First-principles data

r2SCAN-D4/SMD//B3LYP-D4 predicts that Si(CH3)(NH2)2-NHSiH3 + NH4⁺/F⁻ (aqueous Si–N cleavage, SiCN cluster model) (3 further explicit waters, etchant at 1 mol/L, its parts already together, associative path) (remark: this method missed its lab check; probably overstates the barrier, as another protonated group would leave first; ωB97M-V's Si-N barriers are far below those from measured etch rates) has a Gibbs energy of activation at 25 °C taken as the largest increase from the reactants or any preceding minimum of 55.0 kJ/mol and a log₁₀(k_TST/s⁻¹) per bond (25 °C, [preassociated etchant] = 1 M) of 3.2. ωB97M-V/C-PCM//B3LYP-D4 predicts that the aqueous Si(NH2)3-N(CH3)SiH3 + H3PO4 reaction (Si–N cleavage, SiCN cluster model) (3 further explicit waters, etchant at 1 mol/L, associative path) (remark: this method missed its lab check; probably overstates the barrier, as another protonated group would leave first; ωB97M-V's Si-N barriers are far below those from measured etch rates) has an effective activation Gibbs energy at 25 °C (maximum rise above the lowest preceding minimum, reactants and off-path minima included) of 62.4 kJ/mol. PBE0-D3(BJ)/SMD//B3LYP-D4 gives the aqueous Zr(OH)3-OZr(OH)3 + HF reaction (Zr–O cleavage, ZrO2 cluster model) (2 further explicit waters, etchant at 1 mol/L, a path on which the metal first binds the new group) (remark: this method missed its lab check; the metal has fewer neighbors than in many solids, so may react far more easily than its film; the metal may hold too few waters; ωB97M-V's barriers on metals are below measured ones; forms with a further bridge, which can be much lower, were left out) a Gibbs energy of activation at 25 °C taken as the largest increase from the reactants or any preceding minimum of 49.0 kJ/mol and a log10 of the pseudo-first-order Eyring rate constant per bond in s⁻¹ at 25 °C and 1 mol/L etchant of 4.2. ωB97M-V/C-PCM//B3LYP-D4 predicts that the aqueous cleavage of the Si-O bond of Si(OH)3-OB(OH)3⁻ (a cluster model of borosilicate glass) by F⁻ with NH4⁺ (3 further explicit waters, etchant at 1 mol/L, its parts already together, associative path) (remark: this method missed its lab check) has a Gibbs energy of activation at 25 °C taken as the largest increase from the reactants or any preceding minimum of 48.9 kJ/mol and a log₁₀(k_TST/s⁻¹) per bond (25 °C, [preassociated etchant] = 1 M) of 4.2. r2SCAN-D4/SMD//B3LYP-D4 gives HF2⁻-mediated Si–N bond scission in the SiCN model cluster SiF3-NHCH3 in water (3 further explicit waters, etchant at 1 mol/L, associative path) (remark: this method missed its lab check; ωB97M-V's Si-N barriers are far below those from measured etch rates) a Gibbs energy of activation at 25 °C taken as the largest increase from the reactants or any preceding minimum of 57.2 kJ/mol and a log10 of the pseudo-first-order Eyring rate constant per bond in s⁻¹ at 25 °C and 1 mol/L etchant of 2.8. r2SCAN-D4/SMD//B3LYP-D4 gives H2SO5-mediated Si–Si oxidation in water at the Si(OH)2-Si edge unit of a Si(100) cluster model (ten-atom Si cage, dangling bonds saturated with hydrogen) (3 further explicit waters, etchant at 1 mol/L, its parts already together, multistep oxidation) (remark: this method missed its lab check) a Gibbs energy of activation at 25 °C taken as the largest increase from the reactants or any preceding minimum of 62.8 kJ/mol and a log₁₀(k_TST/s⁻¹) per bond (25 °C, [preassociated etchant] = 1 M) of 1.8. ωB97M-V/C-PCM//B3LYP-D4 predicts that the aqueous cleavage of the Ge-Si bond of Ge(SiH3)2F-SiH3 (a cluster model of SiGe) by OH⁻ (3 further explicit waters, etchant at 1 mol/L, associative path) (remark: this method missed its lab check; ωB97M-V's barriers for Ge and SiGe are far above those from measured etch rates) has a Gibbs energy of activation at 25 °C taken as the largest increase from the reactants or any preceding minimum of 99.6 kJ/mol and a log10 of the pseudo-first-order Eyring rate constant per bond in s⁻¹ at 25 °C and 1 mol/L etchant of -4.6. r2SCAN-D4/SMD//B3LYP-D4 gives the HF2⁻-mediated aqueous cleavage, with NH4⁺, of the Si-Si bond of Si(OH)F-Si on a cage edge, in a ten-atom silicon cluster model capped with H mimicking a (100) face (3 further explicit waters, etchant at 1 mol/L, its parts already together, associative path) (remark: this method missed its lab check) a Gibbs energy of activation at 25 °C taken as the largest increase from the reactants or any preceding minimum of 44.7 kJ/mol and a log₁₀(k_TST/s⁻¹) per bond (25 °C, [preassociated etchant] = 1 M) of 5.0. ωB97M-V/C-PCM//B3LYP-D4 predicts that B–O bond cleavage in B(OH)2-OSi(OH)3 (a borosilicate glass cluster model) by OH⁻ in aqueous solution (4 further explicit waters, etchant at 1 mol/L, associative path) (remark: this method missed its lab check) has a Gibbs energy of activation at 25 °C taken as the largest increase from the reactants or any preceding minimum of 44.2 kJ/mol and a log10 of the pseudo-first-order Eyring rate constant per bond in s⁻¹ at 25 °C and 1 mol/L etchant of 5.1. DLPNO-CCSD(T)/CBS//B3LYP-D4 plus ωB97M-V/SMD solvation gives Si nitride Si-N bond cleavage by HF2⁻ (Si(OH)3-NHSiH3 cluster, aqueous phase) (2 further explicit waters, etchant at 1 mol/L, associative path) (remark: this method missed its lab check; ωB97M-V's Si-N barriers are far below those from measured etch rates) a Gibbs energy of activation at 25 °C taken as the largest increase from the reactants or any preceding minimum of 60.8 kJ/mol and a log10 of the pseudo-first-order Eyring rate constant per bond in s⁻¹ at 25 °C and 1 mol/L etchant of 2.1. LC-ωPBE-D3(BJ)/SMD//B3LYP-D4 gives the aqueous cleavage of the Ge-Ge bond of Ge(GeH3)3-GeH3 (a cluster model of germanium) by F⁻ with NH4⁺ (3 further explicit waters, etchant at 1 mol/L, its parts already together, direct path with no adduct) (remark: this method missed its lab check; ωB97M-V's barriers for Ge and SiGe are far above those from measured etch rates) a Gibbs energy of activation at 25 °C taken as the largest increase from the reactants or any preceding minimum of 182.4 kJ/mol and a log₁₀(k_TST/s⁻¹) per bond (25 °C, [preassociated etchant] = 1 M) of -19.2. PBE0-D3(BJ)/SMD//B3LYP-D4 gives the aqueous oxidation of the Ge-Si bond of Ge(OH)3-SiH3 (a cluster model of SiGe) by peracetic acid (3 further explicit waters, etchant at 1 mol/L, multistep oxidation) (remark: this method missed its lab check; ωB97M-V's barriers for Ge and SiGe are far above those from measured etch rates) a Gibbs energy of activation at 25 °C taken as the largest increase from the reactants or any preceding minimum of 60.5 kJ/mol and a log10 of the pseudo-first-order Eyring rate constant per bond in s⁻¹ at 25 °C and 1 mol/L etchant of 2.2. ωB97M-V/C-PCM//B3LYP-D4 predicts that the aqueous cleavage of the Si-O bond of Si(CH3)2(OH)-OH (a cluster model of a low-k organosilicate) by water (helped by H3PO4) (3 further explicit waters, etchant at 1 mol/L, direct path with no adduct) (remark: this method missed its lab check) has a Gibbs energy of activation at 25 °C taken as the largest increase from the reactants or any preceding minimum of 86.3 kJ/mol and a log10 of the pseudo-first-order Eyring rate constant per bond in s⁻¹ at 25 °C and 1 mol/L etchant of -2.3. ωB97M-V/C-PCM//B3LYP-D4 gives the aqueous cleavage of the B-O bond of B(OH)2-OSi(OH)3 (a cluster model of borosilicate glass) by water (1 further explicit water, in pure water, associative path) (remark: this method missed its lab check) a Gibbs energy of activation at 25 °C taken as the largest increase from the reactants or any preceding minimum of 85.8 kJ/mol and a decadic logarithm of the Eyring–Polanyi rate per bond in s⁻¹ at 25 °C in neat water of -2.2. r2SCAN-D4/SMD//B3LYP-D4 predicts that the aqueous cleavage of the Si-O bond of Si(OH)3-OH by water (6 further explicit waters, in pure water, an alternative to the lowest path found, associative path) (remark: this method missed its lab check) has a Gibbs energy of activation at 25 °C taken as the largest increase from the reactants or any preceding minimum of 66.7 kJ/mol. ωB97M-V/C-PCM//B3LYP-D4 gives the aqueous cleavage of the Sn-O bond of Sn(CH3)2(OH)-OSn(OH)2CH3 (a cluster model of a tin-oxo resist) by F⁻ (3 further explicit waters, etchant at 1 mol/L, a path on which the metal first binds the new group) (remark: this method missed its lab check; rough, as its top isn't a saddle; the metal has fewer neighbors than in many solids, so may react far more easily than its film; the metal may hold too few waters; ωB97M-V's barriers on metals are below measured ones; forms with a further bridge, which can be much lower, were left out) a Gibbs energy of activation at 25 °C taken as the largest increase from the reactants or any preceding minimum of 36.1 kJ/mol and a log10 of the pseudo-first-order Eyring rate constant per bond in s⁻¹ at 25 °C and 1 mol/L etchant of 6.5. LC-ωPBE-D3(BJ)/SMD//B3LYP-D4 predicts that the aqueous Zr(OH)F2-OZr(OH)3 + H3PO4 reaction (Zr–O cleavage, ZrO2 cluster model) (3 further explicit waters, etchant at 1 mol/L, a path on which the metal first binds the new group) (remark: this method missed its lab check; the metal has fewer neighbors than in many solids, so may react far more easily than its film; the metal may hold too few waters; ωB97M-V's barriers on metals are below measured ones; forms with a further bridge, which can be much lower, were left out) has a Gibbs energy of activation at 25 °C taken as the largest increase from the reactants or any preceding minimum of 49.2 kJ/mol and a log10 of the pseudo-first-order Eyring rate constant per bond in s⁻¹ at 25 °C and 1 mol/L etchant of 4.2. LC-ωPBE-D3(BJ)/SMD//B3LYP-D4 predicts that the aqueous cleavage of the Si-B bond of SiF3-BH3⁻ (a cluster model of boron-doped silicon) by HF (3 further explicit waters, etchant at 1 mol/L, associative path) (remark: this method missed its lab check) has a Gibbs energy of activation at 25 °C taken as the largest increase from the reactants or any preceding minimum of 118.8 kJ/mol and a log10 of the pseudo-first-order Eyring rate constant per bond in s⁻¹ at 25 °C and 1 mol/L etchant of -8.0. ωB97M-V/C-PCM//B3LYP-D4 gives the aqueous cleavage of the Si-N bond of Si(NH2)2(OH)-NHSiH3 (a cluster model of silicon nitride) by HF (2 further explicit waters, etchant at 1 mol/L, an alternative to the lowest path found, associative path) (remark: this method missed its lab check; ωB97M-V's Si-N barriers are far below those from measured etch rates) a Gibbs energy of activation at 25 °C taken as the largest increase from the reactants or any preceding minimum of 73.4 kJ/mol. LC-ωPBE-D3(BJ)/SMD//B3LYP-D4 gives the SiH(OSiH3)2–OSiH3 + HF2⁻ reaction in water (Si–O cleavage, cluster model of HSQ) (3 further explicit waters, etchant at 1 mol/L, a second alternative to the lowest path found, associative path) (remark: this method missed its lab check; rough, as a constrained structure stands in for a saddle) a Gibbs energy of activation at 25 °C taken as the largest increase from the reactants or any preceding minimum of 61.9 kJ/mol. ωB97M-V/SMD//B3LYP-D4 predicts that the aqueous Ga(OH)2(H2O)-AsH2 + HF reaction (Ga–As cleavage, GaAs cluster model) (2 further explicit waters, etchant at 1 mol/L, a path on which the metal first binds the new group) (remark: this method missed its lab check; the metal has fewer neighbors than in many solids, so may react far more easily than its film; the metal may hold too few waters; ωB97M-V's barriers on metals are below measured ones) has a Gibbs energy of activation at 25 °C taken as the largest increase from the reactants or any preceding minimum of 79.0 kJ/mol and a log10 of the pseudo-first-order Eyring rate constant per bond in s⁻¹ at 25 °C and 1 mol/L etchant of -1.0. ωB97M-V/SMD//B3LYP-D4 predicts that the aqueous cleavage of the Si-Si bond of SiH2(SiH3)-SiH3 (a cluster model of silicon) by water (4 further explicit waters, in pure water, direct path with no adduct) (remark: this method missed its lab check) has a Gibbs energy of activation at 25 °C taken as the largest increase from the reactants or any preceding minimum of 127.9 kJ/mol and a decadic logarithm of the Eyring–Polanyi rate per bond in s⁻¹ at 25 °C in neat water of -9.6. r2SCAN-D4/SMD//B3LYP-D4 gives H3PO4-assisted hydrolysis of the Si–O bond in SiF3-OZr(OH)3 (zirconium silicate cluster model) in aqueous solution (3 further explicit waters, etchant at 1 mol/L, an alternative to the lowest path found, associative path) (remark: this method missed its lab check; the metal has fewer neighbors than in many solids, so may react far more easily than its film; the metal may hold too few waters; forms with a further bridge, which can be much lower, were left out) a Gibbs energy of activation at 25 °C taken as the largest increase from the reactants or any preceding minimum of 44.9 kJ/mol. ωB97M-V/SMD//B3LYP-D4 predicts that the aqueous cleavage of the Si-N bond of Si(NH2)3-NH2 (a cluster model of silicon nitride) by HF (2 further explicit waters, etchant at 1 mol/L, associative path) (remark: this method missed its lab check; ωB97M-V's Si-N barriers are far below those from measured etch rates) has a Gibbs energy of activation at 25 °C taken as the largest increase from the reactants or any preceding minimum of 14.3 kJ/mol and a log10 of the pseudo-first-order Eyring rate constant per bond in s⁻¹ at 25 °C and 1 mol/L etchant of 10.3.